Simulation summary

| Formula | Symmetry | System | Theory | Remark | Result |
|---|---|---|---|---|---|
| HfSn$_{3}$S$_{4}$Se$_{2}$Te$_{2}$ | Cm | -0.8% (001) biaxial strain | rev-vdW-DF2 | - | volume per atom 26.2 Å^3/atom |
| C6Cl2N2S4 | P21/c | at 2 GPa | r²SCAN+D3(BJ) | - | lowest zone-center optical phonon frequency (negative if imaginary) 34.77 cm^-1 |
| Sc$_{5}$AgSeS$_{7}$ | R3m | - | r²SCAN | - | heat of formation -1.93 eV/atom |
| WNb | Cmme | - | PET-OMAD-S (machine-learned potential) | - | volume per atom 16.6 Å^3/atom |
| MgHg$_{3}$Se$_{2}$Te$_{2}$ | Cmm2 | constrained to the MgCd$_{3}$Se$_{2}$Te$_{2}$ lattice | GGA-PBEsol | doubtful | extinction coefficient κ (λ = 589 nm) 1.334 |
| In$_{2}$AlP$_{2}$As | Cm | - | r²SCAN | - | volume per atom 24.7 Å^3/atom |
| cesium potassium palladium hydride (Cs$_{3}$KPd$_{2}$H$_{4}$) | Amm2 | constrained to the Cs$_{3}$RbPd$_{2}$H$_{4}$ lattice | HSE12 | - | computed minimum direct band gap 2.058 eV |
| NiAgPd$_{2}$In$_{2}$ intermetallic | P3m1 | -1% (11$\bar{2}$0) biaxial strain | PET-MAD-S 1.6 (machine-learned potential) | - | strain energy per atom 2.104 meV atom⁻¹; mean in-plane stress (negative in compression) -2.111 GPa |